First-principles data

Pb4Cd2O4Br3Cl [P1] / rVV10 / average volume per atom 23.4 A^3/atom